DFT results

We ran r²SCAN+rVV10 on CaSmAlO4 (I4mm) (remark: or more) and found that its maximum eigenvalue of the hole effective-mass tensor is 50 mₑ.

When trigonal scandium molybdenum oxide Sc2MoO6 (P321) is calculated with r²SCAN+U, the maximum eigenvalue of the hole effective-mass tensor is 8.09 mₑ, the vertical energy spacing from the valence band edge to the next band below is 0.12 eV, the smallest energy separation to the next band among states near the valence band maximum is 0.00 eV and the depth of the highest opposite-spin valence state below the valence band maximum is 0.00 eV.

We ran r²SCAN+rVV10 on tetragonal magnesium indium telluride MgIn2Te4 (I-4) and found that its maximum eigenvalue of the hole effective-mass tensor is 0.78 mₑ, its vertical energy spacing from the valence band edge to the next band below is 0.00 eV, its smallest energy separation to the next band among states near the valence band maximum is 0.00 eV and its depth of the highest opposite-spin valence state below the valence band maximum is 0.00 eV.